Calculated properties

Fe$_{2}$NaOF$_{5}$ [Imm2, no. 44] by PBE+U => density 3.43 g/cm³
Os$_{7}$Lu$_{6}$Ge$_{5}$ [P-62m, no. 189] by DFT (r2SCAN) => density 14.39 g/cm³, energy above competing phases 47 meV/atom, cohesive energy 6.22 eV/atom, states at Fermi level 0.45 per eV per atom